DFT results

formula & space group & system & theory & remark & result & measured \\
\hline
ZrS2 & - & V substituting for Zr in a sheet, 25% V & DFT-PBEsol & - & net spin magnetization integrated over the cell 1 Bohr magnetons; maximum spin magnetic moment on a single atom 0.906 Bohr magnetons & - \\
AgS2 & P2/c & neutral Li interstitial, 24-atom cell, S-rich & DFT (LDA) & doubtful: it includes the strain energy of another functional's geometry & formation energy -1.93 eV & - \\
monoclinic Ga$_{2}$In$_{4}$PAs$_{5}$ & Pm, #6 & neutral In-on-Ga antisite (site 1 of 2), calculated in a cell of 24 atoms & DFT-PBEsol & - & calculated energy of the lowest unoccupied state relative to the highest occupied state 0.000 eV & - \\
orthorhombic Al$_{2}$CuIr & Cmme, #67 & - & SevenNet-l3i5 (machine-learned potential) & - & heat of formation -0.68 eV/atom & - \\
orthorhombic Zn$_{2}$BaSb$_{2}$ & Pnma, #62 & (010)-oriented surface, film thickness 9.0 Å & DFT-HSE06 & - & calculated VBM–CBM gap 1.24 eV & - \\
monoclinic HfBaAs$_{2}$O$_{8}$ & C2/m, #12 & substitutional N impurity at the O site (site 2 of 3), 1-in-24 replacement & DFT-PBEsol & doubtful: two programs disagree under PBEsol & maximum spin magnetic moment on a single atom 0.566 Bohr magnetons & - \\
MnIr2Al4 & R-3m & - & DFT-r2SCAN & - & DOS near E$_{F}$ (about ±0.2 eV) 0.262 states/eV per atom; spin polarization P close to the Fermi level -27.93 %; maximum spin magnetic moment on a single atom 3.612 Bohr magnetons & - \\
monoclinic Ga$_{2}$Cd$_{3}$GeO$_{8}$ & Cm, #8 & neutral Cd vacancy (site 3 of 3), calculated in a cell of 28 atoms & RS-DDH & - & calculated energy of the lowest unoccupied state relative to the highest occupied state 1.241 eV; net spin magnetization integrated over the cell 2 Bohr magnetons; maximum spin magnetic moment on a single atom 0.607 Bohr magnetons & - \\
hexagonal SnCdEu & P6$_{3}$mc, #186 & (10$\bar{1}$0)-oriented surface, film thickness 16.9 Å & DFT-HSE06 & - & spin polarization P close to the Fermi level 27.45 %; maximum spin magnetic moment on a single atom 7.098 Bohr magnetons & - \\
tetragonal PtCaGeSi$_{2}$ & I4mm, #107 & substitutional Pb impurity at the Ge site, 1-in-9 replacement & r2SCAN+SOC & doubtful: it includes the strain energy of another functional's geometry & energy of substitution 1.15 eV & - \\
PuSb & Fm-3m & - & DFT (LDA) & - & DOS near E$_{F}$ (about ±0.4 eV) 3.682 states/eV per atom; spin polarization P close to the Fermi level 94.71 %; maximum spin magnetic moment on a single atom 4.781 Bohr magnetons & ordered moment = 0.75 μB (NaCl type, for Pu, ferromagnetic phase) \\
SrAlGaS4 & I222 & - & MS1 & - & m$_{h}$* (harmonic average over directions) 0.952 m0; SrAl$_{2}$S$_{4}$–SrGa$_{2}$S$_{4}$ mixing energy (I422 endmembers as reference) 0.236 meV/atom & - \\
trigonal ZnAuLaAs$_{2}$ & P3m1, #156 & (11$\bar{2}$0)-oriented surface, film thickness 8.6 Å & vdW-DF2 & doubtful: it includes the strain energy of another functional's geometry & surface formation energy 0.57 J/m2 & - \\
triclinic Au$_{18}$Pt$_{2}$Pd$_{13}$ & P1, #1 & middle dopant pair & DFT-r2SCAN & - & DOS near E$_{F}$ (about ±0.4 eV) 0.683 states/eV per atom & - \\
rhombohedral PbAgNa$_{2}$Cl$_{6}$ & R3, #146 & neutral Cl vacancy (site 2 of 2), 30-atom supercell, referenced to the pure elements & PET-MAD-S 1.6 (machine-learned potential) & - & formation energy 0.61 eV & - \\
Au8Ag3 & - & (100) film, about 13 Å thick ({510} on the underlying cubic axes), with Hg for the outermost Au & TM & - & work function φ 4.57 eV & - \\
trigonal AlBNP & P3m1, #156 & (11$\bar{2}$0)-oriented surface, film thickness 4.7 Å & DFT-r2SCAN & - & surface formation energy 1.51 J/m2 & - \\
rhombohedral Cu$_{2}$NiLa & R3m, #160 & (11$\bar{2}$0)-oriented surface, film thickness 6.2 Å & DFT-r2SCAN & - & surface formation energy 1.32 J/m2 & - \\
orthorhombic B$_{4}$PAs$_{2}$Sb & Pmm2, #25 & neutral As-on-Sb antisite, calculated in a cell of 32 atoms & vdW-DF-cx & - & calculated width of the largest electronic gap close to E$_{F}$ 0.650 eV; calculated energy of the lowest unoccupied state relative to the highest occupied state 0.650 eV & - \\
trigonal PtIrRaSe$_{6}$ & P312, #149 & - & DFT-HSE06 & doubtful: it includes the strain energy of another functional's geometry & heat of formation -0.50 eV/atom & - \\
Ba2ScTiO6 & Fm-3m & neutral H interstitial, 30-atom cell & optPBE-vdW & - & DOS near E$_{F}$ (about ±0.4 eV) 0.575 states/eV per atom; net spin magnetization integrated over the cell 0.000 Bohr magnetons; maximum spin magnetic moment on a single atom 0.001 Bohr magnetons & - \\
tetragonal GaNi$_{4}$Fe$_{3}$ & I4/mmm, #139 & (100)-oriented surface, film thickness 8.8 Å & DFT-r2SCAN & - & work function φ 4.62 eV & - \\
Zr5TiSi4 & P4/m & - & PET-OMAD-S (machine-learned potential) & - & average volume per atom 17.7 Å^3/atom & - \\
YAsSe & Pnma & (010) surface, 5.8 Å film & WC & - & work function φ 4.67 eV & - \\
MgLa2YCo & P4/mmm & - & PBEsol+DMFT & - & largest lasting magnetic moment of any d shell in the paramagnetic regime 0.070 Bohr magnetons; largest equal-time local magnetic moment of any d shell 1.381 Bohr magnetons & - \\
orthorhombic Hg$_{2}$CdTe$_{3}$ & F222, #22 & - & DFT-r2SCAN & without LO-TO splitting & top zone-centre optical mode 117 cm⁻¹ & - \\
tetragonal Y$_{4}$N$_{3}$ & I4/mmm, #139 & (100)-oriented surface, film thickness 12.2 Å & DFT-PBEsol & - & DOS near E$_{F}$ (about ±0.2 eV) 0.322 states/eV per atom & - \\
monoclinic Ti$_{4}$CN$_{3}$ & P2/c, #13 & (010)-oriented surface, film thickness 12.0 Å & MACE-MPA-0 (machine-learned potential) & - & surface formation energy 2.73 J/m2 & - \\
La2NiAgZn & P21/m & - & PET-OMat-S (machine-learned potential) & - & average volume per atom 23.9 Å^3/atom & - \\
Pb2Sn2SeTe3 & R3m & Sb substituting for Te (next to 6 Sn), 8.33% Sb & DFT-HSE06 & - & calculated width of the largest electronic gap close to E$_{F}$ 0.223 eV; calculated energy of the lowest unoccupied state relative to the highest occupied state 0.000 eV & - \\
monoclinic In$_{4}$AsP$_{3}$S$_{8}$Se$_{8}$ & C2, #5 & - & PET-OMat-S+D3(BJ) (machine-learned potential) & - & average volume per atom 25.7 Å^3/atom & - \\
Pt3In8Ga & Pm-3m & Al substituting for Pt, 1 in 6 & DFT-HSE06 & - & DOS near E$_{F}$ (about ±0.4 eV) 0.283 states/eV per atom & - \\